Calculated properties

We ran hybrid DFT (HSE06) on interstitial O in hexagonal La2O3 in P-3m1 (charge +1, spin 1/2, about Ci symmetry, nucleus: La with 7 O at 2.36 to 2.73 Å, 4.73 Å from the atom with the most spin, mean of 2 alike) (remark: this charge is never the stable one; the isotropic part lacks core polarization) and found that its isotropic ¹³⁹La hyperfine coupling a is 1.09 MHz and its axial ¹³⁹La hyperfine coupling b (A∥ = a + 2b) is 0.82 MHz.

We ran hybrid DFT (HSE06) on H at an interstitial site paired with La incorporated on the Hf sublattice in monoclinic hafnium(IV) oxide in P2_1/c (charge +1, spin 1/2, about C1 symmetry, nucleus: La with 7 O at 2.28 to 2.45 Å and 1 H at 2.85 Å, part of the defect, 2.34 Å from the atom with the most spin) (remark: the isotropic part lacks core polarization) and found that its isotropic ¹³⁹La hyperfine coupling a is 125 MHz and its axial ¹³⁹La hyperfine coupling b (A∥ = a + 2b) is 40.2 MHz.